DFT results

Zn_6/β-Si$_{3}$N$_{4}$(0001) (bare surface), lowest-energy flat-lying configuration; r2SCAN+rVV10 (remark: the surface is metastable, as it has a lower form; the flat form isn't level); closest Zn···Zn contact within the cluster: 2.47 angstrom; shortest distance to a surface N atom: 1.93 angstrom; net atomic charge summed over the cluster, Bader method: 2.72 e; m$_{s}$ of the cluster (Hirshfeld, net): 0.0 μB; cluster–support adhesion energy, E$_{adh}$ (gas-phase cluster fixed in the adsorbed geometry as reference, positive for binding): 11.20 eV
a 3-atom Zn cluster on Ru(0001), with a quarter layer of O in hcp hollows (2×2), lowest heaped or upright form; r2SCAN+rVV10 (remark: the slab's magnetism may be an artefact); closest Zn···Zn contact within the cluster: 2.39 angstrom; shortest distance to a surface Ru atom: 2.55 angstrom; net atomic charge summed over the cluster, Bader method: 0.49 e; m$_{s}$ of the cluster (Hirshfeld, net): 0.0 μB; cluster–support adhesion energy, E$_{adh}$ (gas-phase cluster fixed in the adsorbed geometry as reference, positive for binding): 2.69 eV
Zn_3 cluster on 1L-MoSe$_{2}$, energetically best mounded or standing shape; r2SCAN+rVV10 (remark: the heaped form may be barely stable, or a saddle); closest Zn···Zn contact within the cluster: 2.56 angstrom; shortest distance to a surface Se atom: 2.78 angstrom; net atomic charge summed over the cluster, Bader method: 0.36 e; m$_{s}$ of the cluster (Hirshfeld, net): 0.0 μB; cluster–support adhesion energy, E$_{adh}$ (gas-phase cluster fixed in the adsorbed geometry as reference, positive for binding): 0.54 eV
a 4-atom Zn cluster on monolayer h-BN, lowest heaped or upright form; r2SCAN+rVV10; closest Zn···Zn contact within the cluster: 2.58 angstrom; shortest distance to a surface N atom: 3.58 angstrom; net atomic charge summed over the cluster, Bader method: 0.05 e; m$_{s}$ of the cluster (Hirshfeld, net): 0.0 μB; cluster–support adhesion energy, E$_{adh}$ (gas-phase cluster fixed in the adsorbed geometry as reference, positive for binding): 0.42 eV
cluster of 4 Zn atoms on the 2×1-reconstructed Si(100) surface with one H adsorbed on each dimer atom, energetically best mounded or standing shape; r2SCAN+rVV10; closest Zn···Zn contact within the cluster: 2.60 angstrom; shortest distance to a surface H atom: 2.62 angstrom; net atomic charge summed over the cluster, Bader method: 0.32 e; m$_{s}$ of the cluster (Hirshfeld, net): 0.0 μB; cluster–support adhesion energy, E$_{adh}$ (gas-phase cluster fixed in the adsorbed geometry as reference, positive for binding): 1.24 eV
Zn_6/hydroxylated α-Al$_{2}$O$_{3}$(0001) with 15.3 μ-OH per nm², energetically best mounded or standing shape; r2SCAN+rVV10; closest Zn···Zn contact within the cluster: 2.44 angstrom; shortest distance to a surface O atom: 2.09 angstrom; net atomic charge summed over the cluster, Bader method: 0.07 e; m$_{s}$ of the cluster (Hirshfeld, net): 0.0 μB; cluster–support adhesion energy, E$_{adh}$ (gas-phase cluster fixed in the adsorbed geometry as reference, positive for binding): 1.63 eV